Task: estimate the DFT-PBE result for a 2D sheet of indium(III) telluride (In₂Te₃).
Answer: work function φ 5.4 eV

Q: What does DFT-PBEsol give for Zn₆S₅Te in P3m1?
A: The ΔH_f is -0.7 eV/atom.

Task: estimate the DFT-PBE result for MnCoPd₂ in Pmmm.
Answer: magnetization M 1.6 μB per atom

Task: estimate the DFT (LDA) result for ZrTiSiGe in Pm.
Answer: mean atomic volume 16 A^3/atom

Task: estimate the DFT-PBEsol result for Y₂VPO₈ in I4̄m2 ((001) biaxial strain, ε = -1%).
Answer: calculated E_gap 3.0 eV

Q: What does DFT-PBEsol give for ScInAl₄N₆ in Cm?
A: The effective mass of electrons is 0.31 mₑ.

Task: estimate the DFT-PBEsol result for α-zirconium monosilicide in Pnma (applied [010]–[100] shear of +1.12%).
Answer: mean NN distance 2.579 Å, minimum distance from Zr to its nearest neighbors 2.704 Å and longest Zr–X distance (X = first-shell neighbor) 2.904 Å

Task: estimate the HSE03 result for KAgBr₂ in P3̄m1.
Answer: calculated minimum direct band gap 3.437 eV